Task: estimate the GGA-PBEsol result for In2Al3N5 in R3m (under biaxial strain of +1% in the (0001) plane) (remark: without LO-TO splitting).
Answer: top zone-centre optical mode 811 cm-1

Task: estimate the GGA-PBEsol result for Cd4Zn2Se5Te in P3m1 (1.5 GPa) (remark: without LO-TO splitting).
Answer: top zone-centre optical mode 223 cm-1

Q: What does PET-OMat-S (machine-learned potential) give for MnNiIrPt in Pmmm (remark: without LO-TO splitting)?
A: The top zone-centre optical mode is 234 cm-1.

Q: What does GGA-PBEsol give for A15 Cr3Pt (6 GPa) (remark: without LO-TO splitting)?
A: The top zone-centre optical mode is 267 cm-1.

Q: What does PET-OMAD-S (machine-learned potential) give for YSc2In2N5 in C2/m (remark: without LO-TO splitting)?
A: The top zone-centre optical mode is 571 cm-1.

Q: What does r2SCAN+D3(BJ) give for Ti3S2Se4 in P3m1 (fixed Zr3S2Se4 cell) (remark: without LO-TO splitting)?
A: The top zone-centre optical mode is 303 cm-1.

Task: estimate the r²SCAN result for Mg2NF in I4_1/amd (10 GPa) (remark: without LO-TO splitting).
Answer: top zone-centre optical mode 654 cm-1

Q: What does DFT-LDA give for Ca2HfS4 in I4/mmm (remark: without LO-TO splitting)?
A: The top zone-centre optical mode is 441 cm-1.

Task: estimate the HSE result for Ti3Zn in I4/mmm (remark: without LO-TO splitting).
Answer: top zone-centre optical mode 280 cm-1

Task: estimate the PET-OMAD-S (machine-learned potential) result for BaAl2S4 in I422 (remark: without LO-TO splitting).
Answer: top zone-centre optical mode 497 cm-1

Task: estimate the HSE result for HfNiCuAl in F-43m (remark: without LO-TO splitting).
Answer: top zone-centre optical mode 268 cm-1

Q: What does SevenNet-l3i5 (machine-learned potential) give for Hf2S in P63/mmc (-1.2% uniaxial strain along [11-20]) (remark: without LO-TO splitting)?
A: The top zone-centre optical mode is 328 cm-1.

Q: What does MACE-MPA-0 (machine-learned potential) give for LaYInAl in F-43m (remark: without LO-TO splitting)?
A: The top zone-centre optical mode is 186 cm-1.

Task: estimate the GGA-PBEsol result for In4Ga2As3Sb3 in P3m1 (uniaxial strain ∥ [1-100]: -0.5%) (remark: without LO-TO splitting).
Answer: top zone-centre optical mode 241 cm-1

Q: What does PET-OMat-S (machine-learned potential) give for InGeTe2 in R-3m (uniaxial strain ∥ [1-100]: +0.5%) (remark: without LO-TO splitting)?
A: The top zone-centre optical mode is 153 cm-1.

Q: What does HSE give for ZrRhPdAu in Pmmm (uniaxial strain ∥ [010]: +0.8%) (remark: without LO-TO splitting)?
A: The top zone-centre optical mode is 195 cm-1.

Task: estimate the GGA-PBEsol result for TiNbCu in P4/nmm (remark: without LO-TO splitting).
Answer: top zone-centre optical mode 272 cm-1

Q: What does PET-OMat-S (machine-learned potential) give for CSi3 in P-6m2 (under biaxial strain of +2.25% in the (0001) plane) (remark: without LO-TO splitting)?
A: The top zone-centre optical mode is 754 cm-1.

Task: estimate the HSE result for MoRh in P-6m2 (remark: without LO-TO splitting).
Answer: top zone-centre optical mode 180 cm-1

Q: What does PET-OMAD-S (machine-learned potential) give for SrSn4Se5 in Immm (uniaxial strain ∥ [010]: -2%) (remark: without LO-TO splitting)?
A: The top zone-centre optical mode is 205 cm-1.

Task: estimate the r²SCAN result for Pb3CdSe4 in C2/m (under biaxial strain of -0.75% in the (010) plane) (remark: without LO-TO splitting).
Answer: top zone-centre optical mode 154 cm-1

Q: What does GGA-PBEsol give for HgSnCl6 in R-3 (remark: without LO-TO splitting)?
A: The top zone-centre optical mode is 296 cm-1.

Task: estimate the PET-MAD-S 1.6 (machine-learned potential) result for TiZrSn2As2 in P4mm (fixed TiZrSn2Sb2 cell) (remark: without LO-TO splitting).
Answer: top zone-centre optical mode 197 cm-1

Task: estimate the PET-OMAD-S (machine-learned potential) result for Ti2GaN in R-3m (remark: without LO-TO splitting).
Answer: top zone-centre optical mode 615 cm-1

Task: estimate the r²SCAN result for Sc5Y3N8 in R-3m (remark: without LO-TO splitting).
Answer: top zone-centre optical mode 631 cm-1

Task: estimate the GGA-PBEsol result for CdHg4S3Te2 in R3m (remark: without LO-TO splitting).
Answer: top zone-centre optical mode 271 cm-1

Task: estimate the GGA-PBEsol result for CsSnSbBr6 in P312 (remark: without LO-TO splitting).
Answer: top zone-centre optical mode 172 cm-1

Q: What does r²SCAN give for InAlBi2 in R3m (remark: without LO-TO splitting)?
A: The top zone-centre optical mode is 288 cm-1.

Task: estimate the GGA-PBEsol result for IrCu3 in I4/mmm (remark: without LO-TO splitting).
Answer: top zone-centre optical mode 246 cm-1

Task: estimate the MACE-MPA-0 (machine-learned potential) result for Mg2AsI in R3m (remark: without LO-TO splitting).
Answer: top zone-centre optical mode 274 cm-1

Q: What does r2SCAN+D3(BJ)-ATM give for ZnCd2C3N6 in C2/m (ε_biax = +2% in the (010) plane, all other strains zero) (remark: without LO-TO splitting)?
A: The top zone-centre optical mode is 2019 cm-1.

Q: What does GGA-PBEsol give for BaGaAlSe4 in P4/nbm (under biaxial strain of -1.5% in the (001) plane) (remark: without LO-TO splitting)?
A: The top zone-centre optical mode is 390 cm-1.